Sn2ZnAgTa2TiGe (space group Pmm2) was studied in r²SCAN, where its volume per atom equals 18.1 Å³ per atom.

Fe9Mn6CrTi6Zr2 (space group R-3m) was studied in r²SCAN, where its volume per atom equals 14.0 Å³ per atom.

Within HSE06, BiCaNaO4 (space group Pnma) is found to have a calculated direct band gap of 2.84 eV, a calculated electronic band gap Eg with SOC included of 2.88 eV, a ρ_calc of 5.90 g/cc and an energy above the convex hull of competing phases of -32 meV/atom.

Within r²SCAN, SiNI (space group Pca2_1) is found to have a total magnetic moment per atom of 0.00 μB per atom.

Nb7Fe6B8 (space group P6/m) was studied in r²SCAN, where its ΔHf equals -0.54 eV per atom.

MoY2N3 (space group C2/m) was studied in r²SCAN, where its energy above the convex hull of competing phases equals 128 meV/atom, its atomization energy per atom equals 6.11 eV per atom and its density of states at the Fermi level equals 0.19 per eV per atom.

Within r²SCAN+rVV10, Ag4Se (space group P-6) is found to have a total magnetic moment per atom of 0.00 μB per atom.

Hf2CoLaN4 (space group P-3m1) was studied in r²SCAN, where its ρ_calc equals 9.02 g/cc, its energy above the convex hull of competing phases equals 208 meV/atom, its atomization energy per atom equals 6.41 eV per atom and its density of states at the Fermi level equals 0.19 per eV per atom.

Within r²SCAN, PdScAs (space group Pnma) is found to have a total magnetic moment per atom of 0.00 μB per atom.

Mn2O5P (space group P2_1/c) was studied in r²SCAN+U, where its current spin polarization along the optimal direction equals 0.00 %, its largest altermagnetic band splitting equals 0.00 eV, its mean altermagnetic band splitting equals 0.000 eV and its energy by which the lowest altermagnetic ordering is favored over its best non-AM competitor equals -4.7 meV per magnetic atom.

Within r²SCAN+DMFT at 600 K, paramagnetic, Zn3AgO4 (space group P4_2/mnm) (double counting: following, bands: r2scan, kelvin: 600) is found to have an Eg (DMFT, paramagnetic) of 0.0 eV, a DMFT mass enhancement of 1.16, a Sommerfeld parameter γ per f.u. in dynamical mean-field theory (DMFT) of 5.8 mJ/(mol K²), a DMFT long-time local moment along one axis in the paramagnetic state, maximum over sites of 0.12 μ_B and a max. local √⟨m_z²⟩ (DMFT) of 0.54 μ_B.

Within HSE06, CoNi3O4 (space group Cmmm) is found to have a calculated band gap Eg of 3.83 eV.

LiB2O2N (space group I-4m2) was studied in r²SCAN, where its calculated direct band gap equals 5.90 eV.

Within r²SCAN, a (11-20)-oriented surface of BeCo2B (space group P-6m2) is found to have a surface formation energy of 1.97 J/m2.

cadmium germanium nitride (CdGeN2) (space group Pna2_1) was studied in r²SCAN+rVV10, where its ρ_calc equals 6.80 g/cc, its energy above the convex hull of competing phases equals -26 meV/atom and its atomization energy per atom equals 3.91 eV per atom.

Within r²SCAN, iron(III) selenide (Fe2Se3) (space group Pmmn) is found to have a ρ_calc of 4.61 g/cc and an atomization energy per atom of 3.73 eV per atom.

In5C3 (space group P-3m1) was studied in r²SCAN, where its volume per atom equals 21.3 Å³ per atom.

Ag3ScZrTe5 (space group P21/m) was studied in r²SCAN+rVV10, where its ΔHf equals -0.69 eV per atom.

ZrK2Rb2Po4 (space group Pnma) was studied in r²SCAN, where its calculated direct band gap equals 2.08 eV.

NiCs2O3 (space group Cmcm) was studied in r²SCAN, where its calculated band gap Eg equals 0.34 eV.

Al2GeSb2 (space group P-42m) was studied in r²SCAN+rVV10, where its ΔHf equals -0.16 eV per atom.

Within r²SCAN+rVV10, AlV2As3 (space group P3) is found to have a total magnetic moment per atom of 0.10 μB per atom.

Within r²SCAN+U, Cu3CaO4 (space group Pm-3n) is found to have an E(trial's own order) − E(lowest order found, collinear or not) of 0.0 meV per magnetic atom, an energy lowering due to spin noncollinearity with the structure frozen of 1.2 meV per magnetic atom, a stabilisation energy of non-collinear magnetic order with respect to the lowest-energy collinear order of 0.0 meV per magnetic atom, a noncoplanar stabilization energy relative to the most stable coplanar or collinear spin configuration of 0.0 meV per magnetic atom, a stabilization energy of the lowest collinear or noncollinear state relative to the ferromagnet of 74 meV per magnetic atom and a magnetization allowing for noncollinear spins of 0.00 T.

The (100) surface of TaMoO4 (space group I41md) was studied in r²SCAN+U, where its surface formation energy equals 1.08 J/m2.